HSE06 ΔSCF on r2SCAN+rVV10 geometries gives a surface O atom (bonded to Al, and to Si of the adsorbate; accepting an H bond from O; 0.4 Å below the adsorbate-free surface's top heavy atom) beside reacted SiMe3Cl (split into C3H9Si (on O) and Cl (with no bond to the surface)) on am-Al2O3 with a surface OH concentration of 7.2 per nm² (at a coverage of 0.90/nm²) (remark: its lab check passed, but had no case like this; one small patch, and a learned potential made the glass; the surface is metastable, as it has a lower form; other products may be lower) a core-level O 1s binding energy (from the vacuum level of the adsorbate-free surface, calibrated to one measured line) of 535.99 eV and a core-level O 1s binding-energy shift (relative to the substrate's own line) of -0.01 eV. PBEsol on HSE06 geometries predicts that interstitial H (charge -1; 0.8 Å into the amorphous SiO2 from the interface; nearest its centre are H at 0.0 Å, Si at 1.5 Å and O at 2.2 Å) in a stack of monoclinic-phase (001) HfO2 on top of a-SiO2 (remark: atoms' shifts narrowly missed their lab check; one small model of the interface) has an initial-state O 1s binding-energy shift caused by the defect (mean over 2 atoms 2.8 Å from the defect's centre) of -0.32 eV, an initial-state O 1s binding-energy shift caused by the defect (one atom 3.1 Å from the defect's centre) of -0.31 eV, an initial-state O 1s binding-energy shift caused by the defect (one atom 3.2 Å from the defect's centre) of -0.32 eV, an initial-state Si 2p binding-energy shift caused by the defect (mean over 2 atoms 3.2 Å from the defect's centre) of -0.34 eV, an initial-state O 1s binding-energy shift caused by the defect (one atom 3.3 Å from the defect's centre, the lower in value of 2 sorts there) of -0.91 eV and an initial-state O 1s binding-energy shift caused by the defect (one atom 3.3 Å from the defect's centre, the higher in value of 2 sorts there) of -0.48 eV. DFT-LDA gives the wurtzite polymorph of GaN (ε_biax = 0%, (0001) film, single ferroelectric domain) (remark: not checked against measurements) an elastic constant C11 of 366 GPa, an elastic constant C12 of 138 GPa, an elastic constant C13 of 100 GPa, an elastic constant C33 of 409 GPa and an elastic constant C44 of 96 GPa. r2SCAN+rVV10//rev-vdW-DF2 gives the reaction Rh(CH2CHCH2)* + H* → Rh* + CH3CHCH2* on Rh(111) (remark: the same calculation in rev-vdW-DF2 missed its lab check; the saddle is only one stage's, and another may be higher; DFT didn't follow the whole path; the slab's lower magnetic state isn't used) an activation barrier from the separately adsorbed reactants of 0.74 eV. HSE06 ΔSCF on r2SCAN+rVV10 geometries gives a surface Zr atom (bonded to 6 O, and to O of the adsorbate; 1.7 Å below the adsorbate-free surface's top heavy atom) beside intact adsorbed EtOH on hydroxylated (-111) face of monoclinic-phase ZrO2 bearing 4.5 bridging OH groups per square nanometer (at a coverage of 0.75/nm²) (remark: its lab check passed, but had no case like this; a bond of the surface opens; less sure for a transition metal in a compound) a core-level Zr 3d5/2 binding-energy shift (relative to the substrate's own line) of 0.06 eV. PBE0-D3(BJ) predicts that the gas-phase reaction Al(CH3CH(CH3)O)(CH3)2 → Al(CH3)2 + CH3CH(CH3)O (remark: not checked against measurements) has a reaction enthalpy at 298 K of 463.9 kJ/mol and a reaction entropy at 298 K and 1 bar of 170 J/(mol K). HSE predicts that ZrO2, tetragonal, S.G. P42/nmc, cation sites 12.5% La and 12.5% Ta (0 GPa, Zr24La4Ta4O64 quasirandom supercell, single configuration) (remark: not checked against measurements; the tetragonal cell is distorted, and is tetragonal only on average) has a mean optical permittivity of 4.64. HSE06 (partly with r2SCAN force constants) + T-matrix and Boltzmann transport predicts that Fe(Si) in 4H-SiC (polytype 4H, site Si_h, q = +1, unpaired electrons: 1, N_def = 1E20 cm^-3, carrier scattering excluded, direction-averaged) (remark: the same calculation in r2SCAN missed its lab check on dopants that give free carriers; leaves out scattering by the defect's spin or reorientation; from a small supercell, whose images affect the defect strongly) has a lattice thermal conductivity at 300 K (with only the defect's mass change) of 304 W/(m K).